First-principles data

SnGeSSe3, sheet
functional: DFT-r2SCAN
remark: doubtful
IP: 6.07 eV

HfSn3Te8 [R-3m]
functional: DFT-PBE
formation energy per atom: -0.24 eV atom⁻¹